Calculated properties

r2SCAN+rVV10 gives technetium tetrachloride (space group P2/c) a crystal density of 3.27 g/cm³, an E$_{compound}$ − E$_{competing}$ phases of -169 meV/atom and a crystal binding energy relative to isolated atoms of 3.42 eV per atom. In experiments on TcCl4 (Pbca), the density is 3.3 g/cm³.

r²SCAN gives RuSn2 (space group Fm-3m) a crystal density of 8.83 g/cm³, an E$_{compound}$ − E$_{competing}$ phases of 134 meV/atom, a crystal binding energy relative to isolated atoms of 4.30 eV per atom and a density of states at the Fermi level of 0.84 per eV per atom.

r²SCAN gives NbMoO$_5$ (space group P$\bar{1}$) a crystal density of 4.61 g/cm³ and a crystal binding energy relative to isolated atoms of 6.21 eV per atom.

r2SCAN+rVV10 gives Rb2LaLuO4 (space group P-3m1) a crystal density of 6.40 g/cm³, an E$_{compound}$ − E$_{competing}$ phases of 51 meV/atom and a crystal binding energy relative to isolated atoms of 5.61 eV per atom.

r²SCAN gives AuBi$_2$I (space group P$\bar{3}$m1) a crystal density of 9.12 g/cm³, an E$_{compound}$ − E$_{competing}$ phases of 35 meV/atom, a crystal binding energy relative to isolated atoms of 2.46 eV per atom and a density of states at the Fermi level of 0.14 per eV per atom.

r²SCAN predicts that NaLiCrO$_4$ (space group I2$_1$2$_1$2$_1$) has a crystal density of 2.77 g/cm³, an E$_{compound}$ − E$_{competing}$ phases of 29 meV/atom and a crystal binding energy relative to isolated atoms of 4.57 eV per atom.

optB86b-vdW predicts that PdSe$_6$Br$_2$ (space group P$\bar{1}$) has a crystal density of 5.21 g/cm³ and an E$_{compound}$ − E$_{competing}$ phases of 26 meV/atom.

r²SCAN gives EuPd2Al (space group Cmcm) a crystal density of 8.10 g/cm³, a crystal binding energy relative to isolated atoms of 4.26 eV per atom and a density of states at the Fermi level of 0.59 per eV per atom.